Calculated properties

| Formula | Space group | Case | Method | Remark | Surface energy [J/m²] |
|---|---|---|---|---|---|
| half-Heusler ScNiSb(331) surface | - | no spin | r2SCAN+rVV10 | may be polar | 1.90 |
| tetragonal Ga5 La1 Sn1(001) surface | P4/nmm | - | r²SCAN | - | 0.17 |
| orthorhombic In2 Pt2 Sc1(011) surface | Pmmn | - | r²SCAN | - | 1.12 |
| rhombohedral C2 Os2 Ti3(0001) surface | R3̄m | - | r²SCAN | - | 2.44 |
| monoclinic C18 In1 Si17 Ta36(001) surface | Cm | - | r²SCAN | - | 2.00 |
| Cu11Au7Si2 | C2/m | (201) surface | r²SCAN | - | 1.32 |
| monoclinic Fe2 Pd5 Pt2(001) surface | Cm | - | r²SCAN | - | 1.62 |
| rhombohedral Ag3 La1 S6 Sb2(112̄3) surface | R3 | - | r2SCAN+rVV10 | - | 0.39 |
| HgBe3Te4 | P63mc | (10-10) surface | r²SCAN | - | 0.26 |
| hexagonal I3 Li1 Pb3 Se4 Si1(123̄0) surface | P6₃ | - | r²SCAN | perhaps lowered by a distortion | 0.23 |
| hexagonal Pt1 Ta4 Zn2(0001) surface | P6₂22 | - | r²SCAN | - | 2.47 |
| monoclinic Be1 Cu2 Si1 Te4(100) surface | Pc | - | r2SCAN+rVV10 | may be polar | 0.56 |
| RbCuAu4 | P-6m2 | (11-21) surface | r²SCAN | - | 0.68 |
| monoclinic La3 Ni4 Sm1(101̄) surface | Pm | no spin | r²SCAN | - | 0.96 |
| Bi10Ge4O23 | P1 | (011) surface | r²SCAN | may be polar | 0.81 |
| rhombohedral Cu3 Mn1 P2(112̄0) surface | R3̄m | - | r²SCAN | perhaps lowered by a distortion | 0.68 |
| trigonal C7 Sb2 Zr8(0001) surface | P3̄m1 | - | r²SCAN | - | 0.06 |
| BaSr2BiIBr2 | P4/mmm | (102) surface | r²SCAN | - | 0.34 |
| trigonal O6 Rh2 W1(101̄1) surface | P3̄1m | - | GGA-PBEsol | - | 1.41 |
| cubic Ag3 P6 Sn5(310) surface | I4̄3m | - | r²SCAN | may be polar | 0.74 |
| cubic Ag1 O3 Sb1(210) surface | F4̄3m | - | r²SCAN | may be polar | 1.29 |
| Sc3ZrO6 | P21/m | (100) surface | r²SCAN | - | 1.54 |
| monoclinic N2 O7 Ti1(010) surface | C2/c | - | r2SCAN+U+rVV10 | - | 0.16 |
| LaWB4 | Pbam | (010) surface | r2SCAN+rVV10 | - | 2.36 |
| tetragonal As2 Hf2 Pd1 Ru1(111) surface | I4̄2d | - | r²SCAN | may be polar | 1.84 |
| orthorhombic Cd1 Hg2 Se2 Te1(100) surface | Cmc2₁ | - | r2SCAN+rVV10 | - | 0.26 |
| tetragonal Os1 Sc2(101) surface | I4/mcm | - | r²SCAN | - | 1.64 |
| orthorhombic B4 Nb3 Rh2(121) surface | Immm | - | r²SCAN | - | 2.48 |
| monoclinic La23 O48 Ru1(021) surface | Pm | - | r²SCAN | may be polar | 0.75 |
| rhombohedral Li6 N14 Ta7(0001) surface | R3̄ | - | r²SCAN | - | 0.76 |
| NaBa4AgAs2Te2 | Pmmn | (011) surface | r2SCAN+rVV10 | - | 0.57 |
| tetragonal C4 Sr1 Ta4(121) surface | I4/m | - | GGA-PBEsol | - | 2.26 |